Simulation summary

ZnCuTiGe (space group Pmmm) by r2SCAN meta-GGA → mass density 7.348 g/cm^3, average nearest-neighbour interatomic distance 2.640 Å, a-axis length 3.721 Å, b-axis length 3.746 Å, c 4.044 Å, mean distance d_avg of the 12 nearest atoms from the Ge site 2.715 Å
W₁₀AlNb (space group P1̄) by r2SCAN meta-GGA → mass density 17.00 g/cm^3, average nearest-neighbour interatomic distance 2.714 Å, a-axis length 5.253 Å, b-axis length 6.331 Å, c 6.915 Å, mean distance d_avg of the 8 nearest atoms from the Al site 2.776 Å
HgLi₂SiS₃Te (space group Cm) by HSE06 hybrid DFT → mass density 4.243 g/cm^3, average nearest-neighbour interatomic distance 2.304 Å, a-axis length 8.128 Å, b-axis length 7.937 Å, c 6.869 Å, conventional unit cell angle β 124.5 degrees
CuIn (space group Cmcm) by r2SCAN meta-GGA → mass density 8.475 g/cm^3, average nearest-neighbour interatomic distance 2.613 Å, c 4.167 Å, mean distance d_avg of the 7 nearest atoms from the In site 2.781 Å